Simulation summary

| Compound | Space group | System | Theory | Remark | Result |
|---|---|---|---|---|---|
| Nb2Ru6B | Fm-3m | - | r2SCAN+SOC | - | enthalpy of formation -0.3 eV/atom |
| NaLa2CsTe4 | P2/m | - | DFT (r2SCAN) | - | enthalpy of formation -1.7 eV/atom |
| Zn$_{2}$OS | #122 | (100) plane strained biaxially by -1.2% | DFT (r2SCAN) | - | strain energy E$_{s}$ 1.344 meV per atom; half-trace of the in-plane stress tensor (compression negative) -1.229 GPa |
| As$_{4}$Se$_{5}$ | #11 | under an applied pressure of 3 GPa | rVV10 | without LO-TO splitting | top zone-centre optical mode 236 cm^-1 |
| Mn4Zn3GaSi4 | Amm2 | on the lattice of Mn4Zn3GaGe4 | DFT (PBEsol) | - | magnetization M 0.6 μB per atom |
| calcium magnesium silicide | #216 | - | DFT (r2SCAN) | - | hole eff. mass (directional harmonic avg.) 1.054 mₑ |
| ordered MgSe$_{0.5}$S$_{0.5}$ | #115 | (4,4) superlattice | DFT (r2SCAN) | - | calculated density 2.726 g/cc; mean nearest-neighbour distance 2.504 Å; a-axis lattice constant 4.105 Å; c 23.08 Å; average nearest-neighbor distance around Se (CN = 4) 2.558 Å; average nearest-neighbor distance around S (CN = 4) 2.462 Å |
| In$_{4}$Al$_{2}$AsSb$_{5}$ | #156 | under biaxial strain of +2% in the (0001) plane, other dimensions fixed | TM | - | strain energy E$_{s}$ 9.417 meV per atom; half-trace of the in-plane stress tensor (compression negative) 2.256 GPa |